According to GGA-PBEsol, Ca5PdAu4 (P4/mmm) (remark: without LO-TO splitting) has a top zone-centre optical mode of 231 1/cm.
According to GGA-PBEsol, TiNbWAl (F-43m, No. 216) (remark: without LO-TO splitting) has a top zone-centre optical mode of 328 1/cm.